DFT results

Calculations on ordered Si0.5Sn0.5 (P6_3mc, No. 186) with PBEsol yield a ΔE (vs. P-3m1 phase) of -76.34 meV per atom.
With GFN1-xTB (tight binding), we obtain for BiSe (Fm-3m) a ΔE (vs. P-3m1 phase) of 150.7 meV per atom.